DFT results

When Lu2AsBi (R-3m) is calculated with PBEsol, the enthalpy of formation is -1.08 eV atom⁻¹.

We ran PBEsol on GaAlO3 (gallium aluminum oxide) (R-3) and found that its enthalpy of formation is -2.51 eV atom⁻¹.

When Na3Hg intermetallic (I4/mmm) is calculated with PBEsol, the enthalpy of formation is -0.13 eV atom⁻¹. Measurements on Na3Hg (phase not stated) find a formation enthalpy of -11.1 kcal/mol.

When TlGaF4 (thallium gallium fluoride) (I-4m2) is calculated with PBE, the enthalpy of formation is -2.25 eV atom⁻¹.

When Fe3Co2Pt intermetallic (P4/mmm) is calculated with revTPSS, the enthalpy of formation is -0.10 eV atom⁻¹.

We ran rev-vdW-DF2 on BaAl2Te4 (barium aluminum telluride) (I422) and found that its enthalpy of formation is -0.96 eV atom⁻¹.

When ZrMoN2 (zirconium molybdenum nitride) (P-3m1) is calculated with PBEsol (remark: doubtful: it includes the strain energy of another functional's geometry), the enthalpy of formation is -1.04 eV atom⁻¹.

When HfZrNbN3 (hafnium zirconium niobium nitride) (I4mm) is calculated with PBEsol, the enthalpy of formation is -1.73 eV atom⁻¹.